[LDA on r²SCAN+rVV10 geometries] a free-standing (111) film of 5 cation layers cut from cubic (Fm-3m) ZrO2, with 2 × (O replaced by NH) on each face per 45 Å² cell (remark: not checked against measurements; the film left that phase as it relaxed, and what it became depends on the search; sensitive to the arrangement of H): magnitude of the difference between its faces' vacuum levels = 0.00 eV
[r²SCAN on r²SCAN+rVV10 geometries] 4-cation-layer brookite TiO2(210) slab in vacuum, indexed with a = 9.2 Å, b = 5.4 Å, c = 5.1 Å, coverage of 4 HF per 73 Å² on each surface (remark: not checked against measurements; sensitive to the arrangement of H): magnitude of the difference between its faces' vacuum levels = 0.00 eV
[r²SCAN on r²SCAN+rVV10 geometries] free-standing (100)-oriented film of polar orthorhombic HfO2 (Pmn21, 8 cation layers thick), indexed with a = 3.4 Å, b = 5.1 Å, c = 3.8 Å, coverage of 3 H2O per 39 Å² on each surface (remark: not checked against measurements; sensitive to the arrangement of H): magnitude of the difference between its faces' vacuum levels = 0.00 eV